Computed values

Formula; Case; Functional; Remark; Result
amorphous mixed oxide of indium, gallium and zinc in the atomic proportions 1:1:2; Zn atom (bonded to 4 O at 1.90 to 2.09 Å), sample 5, generated by quenching, no defect introduced; r²SCAN with semicore states; "such values missed their lab check; a learned potential made the glass"; quadrupole coupling C_Q of ⁶⁷Zn 24.1 MHz
amorphous In-Zn oxide (In:Zn = 1:3); "Zn atom (bonded to 4 O; 2.39 Å from the defect) at interstitial H (charge +1; as a hydroxyl; nearest metals Zn at 2.4 Å, Zn at 2.4 Å, Zn at 2.4 Å, In at 2.5 Å and In at 2.7 Å)"; DFT-r2SCAN; "such values missed their lab check; a learned potential made the glass; the sign means little, as η is near 1"; "quadrupole coupling C_Q of ⁶⁷Zn -22.5 MHz; field-gradient asymmetry η 0.93"
amorphous InGaZnO₄; "Zn atom (bonded to 4 O; 3.92 Å from the defect) at an O vacancy holding one H (charge -1; as H on metal; the missing O was bonded to 1 In, 1 Ga and 1 Zn; nearest metals Zn at 2.0 Å, In at 2.1 Å, Ga at 2.2 Å, Ga at 2.6 Å and Ga at 2.9 Å)"; HSE06 on r²SCAN geometries; "such values missed their lab check; a learned potential made the glass; it may ionize in a larger cell; metals trap two of the electrons, and in HSE06 such forms are almost never as stable as charge +1"; quadrupole coupling C_Q of ⁶⁷Zn -21.3 MHz
amorphous gallium-zinc oxide (1:5 Ga:Zn); "Zn atom (with a share of the trapped electrons; neighbours O at 2.02, 2.03 and 2.10 Å; nearest metal Ga at 2.52 Å; 1.68 Å from the defect) at an O vacancy (charge 0; the missing O was bonded to 1 Ga and 2 Zn; nearest metals Ga at 1.6 Å, Zn at 1.7 Å, Zn at 2.4 Å, Zn at 2.8 Å and Zn at 2.8 Å)"; LAK on r²SCAN geometries; "such values missed their lab check; a learned potential made the glass"; "quadrupole coupling C_Q of ⁶⁷Zn 11.6 MHz; field-gradient asymmetry η 0.20"
amorphous In-Ga-Zn oxide (In:Ga:Zn = 1:3:2); "Zn atom (bonded to 5 O; to 4 O without the defect; 2.84 Å from the defect) at interstitial H (charge -1; as H on metal; nearest metals Zn at 1.6 Å, Ga at 1.8 Å, Zn at 2.8 Å, Zn at 2.9 Å and Ga at 2.9 Å)"; LAK on r²SCAN geometries; "such values missed their lab check; a learned potential made the glass; usually not the lowest form at this charge"; quadrupole coupling C_Q of ⁶⁷Zn -25.2 MHz
amorphous mixed oxide of indium, gallium and zinc in the atomic proportions 5:1:6; "Zn atom (bonded to 5 O; to 4 O without the defect; 3.64 Å from the defect) at an O vacancy (charge +2; the missing O was bonded to 1 In and 3 Zn; nearest metals Zn at 2.0 Å, In at 2.3 Å, Zn at 2.4 Å, Zn at 2.5 Å and In at 3.6 Å)"; HSE06 on r²SCAN geometries; "such values missed their lab check; a learned potential made the glass"; quadrupole coupling C_Q of ⁶⁷Zn 14.8 MHz
amorphous indium-zinc oxide (1:5 In:Zn); "Zn atom (bonded to 4 O; 3.90 Å from the defect) at an O vacancy holding one H (charge +1; as H on metal; the missing O was bonded to 1 In and 3 Zn; nearest metals Zn at 1.9 Å, Zn at 2.0 Å, In at 2.4 Å, Zn at 2.8 Å and Zn at 3.1 Å)"; HSE06 on r²SCAN geometries; "such values missed their lab check; a learned potential made the glass; the sign means little, as η is near 1"; quadrupole coupling C_Q of ⁶⁷Zn 16.0 MHz
amorphous mixed oxide of indium, gallium and zinc in the atomic proportions 4:1:1; Zn atom (bonded to 4 O at 1.89 to 2.06 Å), sample 3, generated by quenching, no defect introduced; DFT-r2SCAN; "such values missed their lab check; a learned potential made the glass"; "quadrupole coupling C_Q of ⁶⁷Zn -22.3 MHz; field-gradient asymmetry η 0.77"